First-principles data

At the r²SCAN level, Ru₂Rh (space group Cm) shows an energy width ΔE of the hyperbolic window of 0.00 eV and a mean imaginary part of the interband dielectric function from 800 to 2500 nm of 75.